SnGeCSi5 (P222), +3% axial strain in the [001] direction; DFT (LDA); D(E) averaged from about 0.2 eV below to about 0.2 eV above EF: 0.169 states/eV per atom
W3Pb (Pm-3n), under biaxial strain of +1% in the (111) plane; DFT-PBEsol; D(E) averaged from about 0.2 eV below to about 0.2 eV above EF: 0.574 states/eV per atom; strain energy per atom: 2.855 meV/atom; mean in-plane normal stress in the tension-positive convention: 2.704 GPa